DFT (PBE) run on BiNb2SbS4 (P-3m1), -1% biaxial strain in the (0001) plane finished: relative change in the (0001) interplanar spacing = 0.324 %
PBE+D3(BJ) run on Se1 Te1 (P3221), (0001) plane strained biaxially by +1.6% finished: relative change in the (0001) interplanar spacing = -1.089 %
DFT (PBE) run on Al1 In4 P5 (R3m), (0001) plane strained biaxially by -2% finished: relative change in the (0001) interplanar spacing = 1.129 %
DFT (PBE) run on Cu2 Mg1 O4 V1 (P-6m2), (0001) plane strained biaxially by -1% (remark: doubtful) finished: relative change in the (0001) interplanar spacing = 1.179 %
PBE+D3(BJ) run on 1T-tantalum diselenide, (0001) plane strained biaxially by -3% finished: relative change in the (0001) interplanar spacing = 1.768 %
PBE+D3(BJ) run on CuInI4 (R-3m), -3% biaxial strain in the (0001) plane finished: relative change in the (0001) interplanar spacing = 2.563 %
DFT (PBEsol) run on Fe1 O3 P1 (R3m), (0001) plane strained biaxially by -0.5% finished: relative change in the (0001) interplanar spacing = 0.527 %
DFT (PBEsol) run on Cd4 K1 P3 (R-3m), (0001) plane strained biaxially by +1.5% finished: relative change in the (0001) interplanar spacing = -1.333 %
PBE+D3(BJ) run on Ga1 In3 S1 Se3 (P3m1), (0001) plane strained biaxially by +0.5% finished: relative change in the (0001) interplanar spacing = -0.315 %
DFT (PBEsol) run on Al1 Ga2 N3 (P3m1), (0001) plane strained biaxially by +1% finished: relative change in the (0001) interplanar spacing = -0.412 %
DFT (PBEsol) run on HgB2TiO6 (R-3), -1.5% biaxial strain in the (0001) plane finished: relative change in the (0001) interplanar spacing = 2.230 %
DFT (PBE) run on BaSrPt10 (P6/mmm), +2% biaxial strain in the (0001) plane finished: relative change in the (0001) interplanar spacing = -1.544 %
DFT (PBEsol) run on Ge3 Si1 (R-3m), (0001) plane strained biaxially by +1% finished: relative change in the (0001) interplanar spacing = -0.383 %
r2SCAN meta-GGA run on Pb2SbBr (P3m1), -0.75% biaxial strain in the (0001) plane finished: relative change in the (0001) interplanar spacing = 1.002 %
DFT (PBE) run on WC-type niobium mononitride, (0001) plane strained biaxially by +1% finished: relative change in the (0001) interplanar spacing = -0.334 %
DFT (PBEsol) run on YSc2N3 (P-3m1), -4.5% biaxial strain in the (0001) plane finished: relative change in the (0001) interplanar spacing = 2.209 %
PBE+D3(BJ) run on Mo1 S4 Ti1 (P-6m2), (0001) plane strained biaxially by -3% finished: relative change in the (0001) interplanar spacing = 0.990 %
PBE+D3(BJ) run on ZrTiBr3Cl3 (P31m), -0.5% biaxial strain in the (0001) plane finished: relative change in the (0001) interplanar spacing = 0.071 %
DFT (PBEsol) run on Cd2 S1 Te1 (P3m1), (0001) plane strained biaxially by +2% finished: relative change in the (0001) interplanar spacing = -1.705 %
DFT (PBE) run on Ta2Mo4CN5 (P3m1), +2% biaxial strain in the (0001) plane finished: relative change in the (0001) interplanar spacing = -0.977 %
DFT (PBEsol) run on Mo1 N3 W2 (P-6m2), (0001) plane strained biaxially by +1% finished: relative change in the (0001) interplanar spacing = -0.691 %
DFT (PBEsol) run on alpha-silicon nitride, (0001) plane strained biaxially by -1% finished: relative change in the (0001) interplanar spacing = 0.597 %
DFT (PBE) run on Ni1 Se2 Zn1 (R-3m), (0001) plane strained biaxially by -0.8% finished: relative change in the (0001) interplanar spacing = 0.813 %
DFT (PBEsol) run on Ge3 Ti5 (P63/mcm), (0001) plane strained biaxially by -2% finished: relative change in the (0001) interplanar spacing = 0.891 %
rVV10 run on Cr1 Nb1 S4 (P-6m2), (0001) plane strained biaxially by -1.2% (remark: doubtful) finished: relative change in the (0001) interplanar spacing = 0.473 %
DFT (PBE) run on Mo2 N4 W1 Zr1 (P-3m1), (0001) plane strained biaxially by +2.4% finished: relative change in the (0001) interplanar spacing = -1.256 %
DFT (PBEsol) run on I2 K1 Na1 (R-3m), (0001) plane strained biaxially by +3% finished: relative change in the (0001) interplanar spacing = -3.100 %
DFT (PBEsol) run on paraelectric LN (R-3c), (0001) plane strained biaxially by -4.5% finished: relative change in the (0001) interplanar spacing = 3.832 %
DFT (PBE) run on Ni1 Ru1 (R-3m), (0001) plane strained biaxially by +2% finished: relative change in the (0001) interplanar spacing = -1.181 %
DFT (PBE) run on Mo1 N2 V1 (P63/mmc), (0001) plane strained biaxially by -0.8% finished: relative change in the (0001) interplanar spacing = 0.333 %
rev-vdW-DF2 run on Ge2 Sb1 Sc1 Te5 (P3m1), (0001) plane strained biaxially by -1% finished: relative change in the (0001) interplanar spacing = 0.829 %
PBE+D3(BJ) run on Bi2 In1 Sb1 Te6 (R3m), (0001) plane strained biaxially by -1.2% finished: relative change in the (0001) interplanar spacing = 1.370 %